Simulation summary

| Formula | Theory | Remark | Result |
|---|---|---|---|
| the gas-phase dissociative ionization e⁻ + TeO2Cl2 → TeOCl2 + O⁺ + 2 e⁻ | ωB97M-V//ωB97X-D3(BJ) | not checked against measurements | thermochemical reaction threshold ΔE(0 K) 15.68 eV |
| SiH$_{2}$F$_{2}$(a) → SiH$_{2}$F(a) + F(a) on the W(110) facet | harmonic transition-state theory on optB88-vdW//rev-vdW-DF2 | the same calculation in rev-vdW-DF2 missed its lab check on barriers; it probably has a faster way to split | log10 of the forward rate constant in s⁻¹ at 200 °C 8.0; log10 of the forward rate constant in s⁻¹ at 300 °C 8.8; log10 of the forward rate constant in s⁻¹ at 400 °C 9.3; log10 of the site-normalized backward rate constant in s⁻¹ at unit coverages, 300 °C 9.8; log10 of the reaction probability per incident gas molecule at 300 °C 0.0 |